{"compound": "brannerite-type CdV2O6", "space_group": "C2/m, monoclinic", "method": "r²SCAN+rVV10", "shear modulus [GPa]": 50, "Young modulus [GPa]": 131}